[r²SCAN] cubic Pt3Hf3As4 (No. 220): ΔE_f = -0.9 eV atom⁻¹
[r²SCAN+U] Zn2CrO4 (Imma): ΔE_f = -1.8 eV atom⁻¹
[r²SCAN] rhombohedral Ga2PdSr (No. 166): ΔE_f = -0.6 eV atom⁻¹
[r²SCAN] orthorhombic IrNiSc (No. 74): ΔE_f = -0.7 eV atom⁻¹
[r²SCAN+rVV10] monoclinic Sn3Tl2Cl8 (No. 12): ΔE_f = -1.2 eV atom⁻¹
[r²SCAN] monoclinic RhMgSr4 (No. 15): ΔE_f = -0.1 eV atom⁻¹
[r²SCAN] Ti4Mn3Al (P4/mmm): ΔE_f = -0.2 eV atom⁻¹
[r²SCAN] tetragonal In2VTi (No. 123): ΔE_f = -0.1 eV atom⁻¹
[r²SCAN] Zr6Pd5Au (C2/m): ΔE_f = -0.6 eV atom⁻¹
[r²SCAN+U] trigonal Cr2YO6 (No. 162): ΔE_f = -2.5 eV atom⁻¹
[r²SCAN] tetragonal InAcLi2S4 (No. 121): ΔE_f = -1.6 eV atom⁻¹
[r²SCAN+U+rVV10] CsNiIrBr6 (P312): ΔE_f = -0.8 eV atom⁻¹
[r²SCAN] monoclinic Sr2B5O10H (No. 14): ΔE_f = -2.7 eV atom⁻¹
[r²SCAN] tetragonal Cu2NdPrO2S2 (No. 99): ΔE_f = -2.2 eV atom⁻¹
[r²SCAN+rVV10] tetragonal Ba4SbP2 (No. 122): ΔE_f = -1.2 eV atom⁻¹
[r²SCAN+rVV10] La6AlSe5 (C2/m): ΔE_f = -1.9 eV atom⁻¹